First-principles data

According to DFT-r2SCAN, Ca1 La2 Ni2 (Cmmm) has a volume of 27 Å³/atom. According to r²SCAN+rVV10, NbF4 (I4/mmm) has a volume of 13 Å³/atom. At the DFT (LDA) level, Cd1 S2 Se1 Zn2 (Cmc2₁) shows a volume of 21 Å³/atom. At the DFT-PBEsol level, Au4 Pd1 Sr1 (F4̄3m) shows a volume of 19 Å³/atom. According to DFT-HSE06, Hf1 In5 (Cmmm) has a volume of 24 Å³/atom. At the DFT-PBEsol level, Ga1 N5 Y4 (Immm) shows a volume of 13 Å³/atom. At the MACE-MPA-0 (machine-learned potential) level, Ge2 Hg1 Ni1 Y1 (I4̄m2) shows a volume of 19 Å³/atom. At the DFT-PBEsol level, Al8 Co1 Ti2 (P4/mmm) shows a volume of 15 Å³/atom. According to BEEF-vdW, Mg1 O1 Y3 (Pm3̄m) has a volume of 23 Å³/atom. According to MACE-MPA-0+D3(BJ) (machine-learned potential), Hf1 S4 Sn1 (P3m1) (+0.75% (0001) biaxial strain) has a volume of 22 Å³/atom. At the PET-MAD-S 1.6 (machine-learned potential) level, As1 Cl5 Fr2 (I4mm) (-0.75% (001) biaxial strain) shows a volume of 34 Å³/atom. At the DFT-HSE06 level, Al1 In4 N5 (Imm2) (uniaxial strain ε = +2.4% along [010]) shows a volume of 14 Å³/atom.